First-principles data

According to r2SCAN, the Σ3 (33-1)/(1 1 13)[1-10] asymmetric tilt grain boundary in fcc Ir has a nearest-neighbour Ir–Ir spacing (minimum) of 2.57 angstrom. According to rev-vdW-DF2, monoclinic Ir$_3$Si$_5$ (#14) has a shortest Ir-Ir interatomic distance of 2.906 angstrom, a shortest Ir-Si interatomic distance of 2.340 angstrom and a shortest Si-Si interatomic distance of 2.535 angstrom.